formula & space group & system & theory & remark & result \\
\hline
first intermediate in the aqueous cleavage of the Si-Ge bond of Si(OSiH3)(GeH3)2-GeH3 (a cluster model of SiGe under its native oxide) by OH⁻ & - & 3 further explicit waters, etchant at 1 mol/L, associative path; at this point: adduct & B3LYP-D4/C-PCM & - & length of the Si–Ge bond to the leaving group 2.407 angstrom \\
polar orthorhombic Pca2₁ HfO$_2$ with an O vacancy at the 180° domain wall on (100) & - & with the tetragonal pattern reversed and the polar layers in register, charge +2, defect at (0.25, 0.75, 0.25) of the non-polar parent's cell, 3-fold O site, one defect per 51 Å² of wall & r²SCAN on r²SCAN+rVV10 geometries & not checked against measurements; the wall slides freely from some places; the wall is held partway through a step, so it depends on the defects' spacing; uncorrected for its images' field, which can attract the wall & defect binding energy at the domain wall, where positive values favour binding 1.209 eV \\
perovskite compound SrTiO$_3$ & - & (111) film at +1% biaxial strain, space group Cc, pseudocubic axes a ≤ b ≤ c & r²SCAN+rVV10 & this method missed its lab check; functionals disagree on how polar it is; the cell is polar, so this may be a frozen ferroelectric's response; r2SCAN+rVV10 missed a lab check of how strain shifts anatase's soft mode; omits the quantum motion that keeps real SrTiO3 non-polar & a-axis soft-mode frequency 36 cm^-1; frequency of the soft mode polarized along b 34 cm^-1; c-axis soft-mode frequency 34 cm^-1; soft-mode fraction of the ionic dielectric tensor component ε$_{ion}$,aa 0.21; soft-mode dielectric strength normalised to the sum over all polar phonons (E ∥ b) 0.41; relative weight of the soft mode in the phonon part of the permittivity (E ∥ c) 0.39 \\
C interstitial at the Σ9 (221)[1$\bar{1}$0] symmetric tilt GB of RuAl (CsCl structure) & - & 1.25 solutes per nm² of boundary & DFT-r2SCAN & not checked against measurements & segregation energy at the most favourable site relative to the corresponding bulk RuAl site, negative if bound -0.97 eV \\
oxygen–indium neutral-atom pair in isolation & - & lowest-energy state found, with respect to the isolated atoms & scalar-relativistic Hartree-Fock & not checked against measurements & E$_{int}$ at R = 0.2 Å 7392.6 eV; E$_{int}$ at R = 0.25 Å 4571.8 eV; E$_{int}$ at R = 0.3 Å 2991.6 eV; E$_{int}$ at R = 0.35 Å 2066.0 eV; E$_{int}$ at R = 0.4 Å 1487.6 eV; E$_{int}$ at R = 0.45 Å 1090.7 eV \\
amorphous In-Ga-Zn oxide (In:Ga:Zn = 1:3:2) & - & O atom (bonded to 1 In, 1 Ga and 1 Zn; 2.88 Å from the defect) at an O vacancy holding two H (charge 0; as two H on metals; the missing O was bonded to 2 In, 1 Ga and 1 Zn; nearest metals In at 1.6 Å, Ga at 1.8 Å, Zn at 2.7 Å, In at 3.3 Å and Ga at 3.8 Å) & HSE06 on r²SCAN geometries & such values missed their lab check; a learned potential made the glass; the structure isn't a minimum in HSE06; includes a lasting rearrangement of the glass & nuclear quadrupole coupling constant C_Q of ¹⁷O 4.79 MHz \\
gaseous InMe3(NCMe)⁻ & - & doublet, anion of: (acetonitrile)trimethylindium & ωB97X-D3(BJ) & - & zero-point energy 4.061 eV \\
Ta & Im-3m & in uniaxial strain normal to (110), lateral lattice held & DFT-r2SCAN & past the first instability in r2SCAN & energy relative to the unstrained structure at 27% tensile strain 717.7 meV per atom; energy relative to the unstrained structure at 30% tensile strain 839.6 meV per atom; energy relative to the unstrained structure at 33% tensile strain 962.5 meV per atom; energy relative to the unstrained structure at 36% tensile strain 1085.0 meV per atom; energy relative to the unstrained structure at 39% tensile strain 1205.9 meV per atom \\
Si & - & Te-Au pair ($\mathrm{Te_{Si}}$–$\mathrm{Au_{Si}}$), spin magnetic moments of 2 and 1 μB in charge states +1 and 0, respectively & DFT-r2SCAN & the spin is unsure & mass-weighted structural difference ΔQ = (Σ m$_i$ ΔR_i²)^½ between charge states +1 and 0 2.37 amu^½ Å; largest shift in atomic position between the relaxed +1 and 0 charge states 0.12 angstrom \\
hydroxylated (001) face of anatase-phase TiO$_2$ bearing 4.7 terminal OH groups per square nanometer & - & N atom (in C4H12N2Ti; bonded to 2 C and Ti) of the adsorbed product of the step O-H* + O-Ti(NMe2)3* → (O)2Ti(NMe2)2* + HNMe2 (earlier: Ti(NMe2)4 binds at O-H and loses NMe2 as HNMe2), θ = 0.78 nm⁻² & PBEsol ΔSCF on r²SCAN+rVV10 geometries & its lab check passed, but had no case like this; the real surface's full reconstruction is left out; the product may have lower forms & N 1s binding energy (referenced to the vacuum level of the adsorbate-free surface, calibrated to one measured line) 403.35 eV \\
HfN & No. 225 & Ta hopping between interstitial positions & DFT-r2SCAN & not checked against measurements & barrier to long-range 3D migration 1.82 eV; formation energy of the highest transition state for Ta migration, referenced to bulk Ta 13.45 eV \\
formation of RhH(NH₂)Cl(PF₃) from RhCl(PF₃) and NH₃ by gas-phase oxidative addition & - & - & transition-state theory with Eckart tunneling on ωB97M-V//ωB97X-D3(BJ) & this method missed its lab check on rates; needs a change of spin, so may be far slower; may be far slower at low pressure & log₁₀ k$_∞$ at 100 °C (singlet PES, k$_∞$ in cm³ molec⁻¹ s⁻¹) -16.8; log₁₀ k$_∞$ at 200 °C (singlet PES, k$_∞$ in cm³ molec⁻¹ s⁻¹) -16.2; log₁₀ k$_∞$ at 300 °C (singlet PES, k$_∞$ in cm³ molec⁻¹ s⁻¹) -15.7; log₁₀ k$_∞$ at 400 °C (singlet PES, k$_∞$ in cm³ molec⁻¹ s⁻¹) -15.3 \\
amorphous In-Ga-Zn-O (In:Ga:Zn = 3:1:2) & - & In atom (bonded to 4 O and 1 H; to 5 O without the defect; 2.03 Å from the defect) at an O vacancy holding one H (charge +1; as H on metal; the missing O was bonded to 1 In, 1 Ga and 2 Zn; nearest metals Ga at 1.7 Å, In at 2.2 Å, Zn at 2.9 Å, Zn at 3.0 Å and Zn at 3.0 Å) & LAK on r²SCAN geometries & such values missed their lab check, which had only other elements; a learned potential made the glass; includes a lasting rearrangement of the glass; the sign means little, as η is near 1 & ¹¹⁵In nuclear quadrupole coupling constant (C_Q) 274 MHz \\
the reaction Hacac* → acac* + H* on Al/Sc-terminated Al3Sc(111) & - & Hacac: acetylacetone (enol), acac: acetylacetonate & r²SCAN+rVV10//rev-vdW-DF2 & not checked against measurements & reaction energy E$_{rxn}$, non-interacting separate adsorbates -1.23 eV \\
tin–osmium neutral-atom pair in isolation & - & lowest state found, head-on (180° c.m. scattering), c.m. energies & scalar-relativistic CCSD(T) & not checked against measurements; lacks spin-orbit coupling, which matters here & distance of closest approach r$_0$ at E = 1 eV 1.964 angstrom; distance of closest approach r$_0$ at E = 3 eV 1.895 angstrom; distance of closest approach r$_0$ at E = 10 eV 1.742 angstrom; distance of closest approach r$_0$ at E = 30 eV 1.526 angstrom; distance of closest approach r$_0$ at E = 100 eV 1.249 angstrom \\
the gas-phase reaction Cr(vtms)(CO)5 → Cr(vtms)(CO)4 + CO & - & vtms: vinyltrimethylsilane & a collision-limit estimate on ωB97M-V//PBE0-D3(BJ) & not checked against measurements & log₁₀ of the upper-bound high-pressure-limit rate coefficient in s⁻¹ at 200 °C 5.2; log₁₀ of the upper-bound high-pressure-limit rate coefficient in s⁻¹ at 300 °C 7.4; log₁₀ of the upper-bound high-pressure-limit rate coefficient in s⁻¹ at 400 °C 8.9 \\
low-density a-InGaZnO$_4$ (ρ = 4.75 g/cm³) & - & O atom (bonded to 1 In, 1 Ga and 2 Zn; 3.26 Å from the defect) at an O vacancy holding one H (charge -1; as H on metal; the missing O was bonded to 1 In, 2 Ga and 1 Zn; nearest metals Ga at 1.9 Å, Ga at 2.2 Å, In at 2.3 Å, Ga at 2.9 Å and Zn at 3.0 Å) & DFT-r2SCAN & not checked against measurements; a learned potential made the glass; metals trap two of the electrons, and in HSE06 such forms are almost never as stable as charge +1; without the cell's charged background, about 0.2 eV higher per unit of positive charge; with the core hole its sign may differ & O 1s binding energy shift in the initial-state approximation, relative to the O mean in the pristine film 0.28 eV; initial-state ΔBE(O 1s) vs. the same atom without the defect -0.20 eV \\
reaction SiOH* → OH* + Si* on Ru/Si-terminated CsCl-type RuSi(110) & - & - & harmonic transition-state theory on r²SCAN+rVV10//rev-vdW-DF2 & the same calculation in rev-vdW-DF2 missed its lab check on barriers; no saddle was found on the path & log10 k$_f$(200 °C) in s⁻¹ -2.0; log10 k$_f$(300 °C) in s⁻¹ 0.7; log10 k$_f$(400 °C) in s⁻¹ 2.6; log₁₀(k_−1/s⁻¹), reverse step, per site with θ = 1 for each reacting adsorbate, T = 300 °C 11.6 \\
Ir$_3$Lu$_5$ & No. 193 & DFT-r2SCAN optimised crystal structure & DFT-PBEsol & - & specific Sharvin conductance, (0001) plane 0.261 ×10¹⁵ S/m²; specific Sharvin conductance, (10$\bar{1}$0) plane 0.263 ×10¹⁵ S/m²; specific Sharvin conductance, (11$\bar{2}$0) plane 0.263 ×10¹⁵ S/m²; specific Sharvin conductance, (10$\bar{1}$1) plane 0.278 ×10¹⁵ S/m² \\
reaction Ti(N(CH3)2)2* → Ti(CH3NCH2)(N(CH3)2)* + H* on Al-terminated γ-TiAl(110) & - & - & RPBE//rev-vdW-DF2 & this method puts whole depositions too far uphill; may include the slab's own magnetism & reaction energy E$_{rxn}$, non-interacting separate adsorbates -0.14 eV \\
bare Ru(0001) & - & reaction C6H6N* + H2 → aniline + H* at a full inhibitor layer of aniline (bound by aniline → C6H6N* + ½ H2; 1.9 per nm²), 1.57 nm² cell & optB88-vdW//r²SCAN+rVV10 & r2SCAN+rVV10 missed its lab check on layers' densities and losses & energy barrier with respect to the adsorbed state 0.35 eV; TS energy relative to separated reactants 0.04 eV; energy of the adsorbed products relative to the separated reactants -0.77 eV; overall reaction energy, separated reactants to separated products 1.45 eV; by-product desorption energy 2.22 eV \\
clean cobalt (0001) surface & - & ordered monolayer of the alkyne C14H26 (R-C≡CH → RCC* + ½ H2, R = dodecyl), surface density 3.81 molecules per nm², 1 in each cell & r²SCAN+rVV10 on rev-vdW-DF2 geometries & this kind of calculation missed its lab check; such changes were mostly too negative & work function shift ΔΦ on coating -1.24 eV \\
gaseous Ti(NH2)⁻ & - & triplet, anion of: amidotitanium & ωB97M-V//ωB97X-D3(BJ) & the singlet is spin-contaminated, so the true gap is probably about twice this & singlet–triplet electronic energy gap (E$_S$ − E$_T$) 0.40 eV \\
Pd$_2$BaSb$_2$ & No. 129 & DFT-r2SCAN optimised crystal structure & LAK + Boltzmann transport with a constant relaxation time & the same calculation in r2SCAN missed its lab check on Hall coefficients for a constant mean free path; so anisotropic that a polycrystal's value can lie far from the mean & ordinary R$_H$ at 295 K (H ∥ a, low-field limit, negative if electron-like) -0.199 ×10⁻¹⁰ m³/C; low-field ordinary Hall coeff. (295 K, B ∥ c, n-type negative) -1.60 ×10⁻¹⁰ m³/C; ordinary R$_H$ at 295 K (low-field limit, directional average, negative if electron-like) -0.667 ×10⁻¹⁰ m³/C \\
the gas-phase dissociative electron attachment e⁻ + SeOF3 → SeOF2 + F⁻ & - & - & B2GP-PLYP-D3(BJ)//ωB97X-D3(BJ) & not checked against measurements & thermodynamic energy threshold E$_{thr}$ at 0 K -2.62 eV \\
HfO$_2$ (polar orthorhombic Pca2₁) doped with Dy on 12.5% of the cation sublattice and charge-balanced by vacancies on 3.12% of O sites & - & fully relaxed, one Hf$_{28}$Dy$_4$O$_{62}$ SQS, uniform switching through the tetragonal P4_2/nmc structure & DFT-r2SCAN & not checked against measurements & polarization reversal barrier 43.5 meV per formula unit; energy offset of the reversed-polarization state from the starting state, without dopant migration 37.4 meV per formula unit; half the switched polarization along c 36.6 μC/cm2 \\
amorphous In-Zn oxide (In:Zn = 1:3) & - & In atom (bonded to 5 O; 3.60 Å from the defect) at an O vacancy (charge 0; the missing O was bonded to 3 In and 1 Zn; nearest metals In at 2.0 Å, In at 2.0 Å, In at 2.7 Å, Zn at 2.7 Å and Zn at 2.9 Å) & DFT-r2SCAN & such values missed their lab check, which had only other elements; a learned potential made the glass; it may ionize in a larger cell & ¹¹⁵In nuclear quadrupole coupling constant (C_Q) 247 MHz; electric-field-gradient (EFG) asymmetry η 0.35 \\
Si(CH$_3$)$_2$(N(C(CH$_3$)(NCH$_3$))(CH$_3$)) adsorbed on the (111) surface of iridium & - & - & RPBE//rev-vdW-DF2 & the same calculation in rev-vdW-DF2 missed its lab check & formation energy referenced to gas-phase CH$_4$, NH$_3$, SiH$_4$ and H$_2$ 5.16 eV \\
atomic O adsorbed on Rh(111) precovered with 1.9 acac per nm² & - & 1.57 nm² cell, acac: acetylacetonate & rev-vdW-DF2 & this method missed its lab check on clean surfaces & energy of formation from H$_2$O(g) and H$_2$(g) 0.26 eV \\
B occupying Si sites at the coincidence-lattice interface of tetragonal WSi$_2$(110) against Ti-terminated TiN(111) & - & 1 solute per 0.71 nm², 4:9 surface unit cell match, twist angle 0.2°, TiN strain 1.2% and 0.4% & RPBE & not checked against measurements; an idealized interface, with no sites tried inside the TiN & energy of the solute at its most stable segregation site minus that on a substitutional site in bulk WSi$_2$ -0.74 eV \\
argutite (GeO$_2$) & - & Ru replacing Ge ($\mathrm{Ru_{Ge}}$), energetically preferred configuration in each charge state & DD-r²SCAN & not checked against measurements & defect relaxation volume for q = 0 4.2 Å^3 \\
zinc-blende GaN co-doped with 2.08% Zn on the cation sublattice and 2.08% O on the anion sublattice & - & cell and ions relaxed to zero stress, single Ga$_{47}$ZnN$_{47}$O SQS cell & DFT (LDA) & not checked against measurements & lattice parameter a 4.458 angstrom \\